Calculated properties

formula; space group; system; functional; remark; result
Ca2TiO4; P4122; -; r2SCAN; -; total magnetic moment per atom 0.00 μB per atom
orthorhombic RhYZn2 (170); #63; -; r2SCAN; -; workfunction 3.46 eV
orthorhombic Co2Hf5Te2; #63; -; r2SCAN+rVV10; -; cell volume per atom 19.9 A^3/atom
hcp Y; P63/mmc; no spin; r2SCAN+rVV10; -; E_f 0.04 eV/atom
monoclinic CrO32Y15; #8; -; r2SCAN; -; "crystal density 5.18 g cm⁻³; decomposition energy ΔE_d (compound minus competing phases) 73 meV/atom; E_coh 6.37 eV/atom"
trigonal barium antimonate (0001); #162; -; r2SCAN+rVV10; about 2.8 eV more on a face of like energy; "χ (semilocal DFT) 1.08 eV; ionization potential (semilocal DFT) 4.87 eV"
rhombohedral Ag6F12Sc; #148; -; r2SCAN+rVV10; the magnetic order is undecided; total magnetic moment per atom 0.16 μB per atom
TiMnSn4; P6222; -; r2SCAN; -; "maximum atomic magnetic moment μ_max 3.66 Bohr magnetons; spontaneous magnetization 0.27 T; absolute spin polarisation at the Fermi level 12 %; min(E_non-FM) − E_FM 46 meV per magnetic atom"